Computed values

* DyRuB₂ [Pnma]: DFT-r2SCAN bulk modulus K 196 GPa
* Sc₂SbO [Pmmn]: DFT-r2SCAN bulk modulus K 103 GPa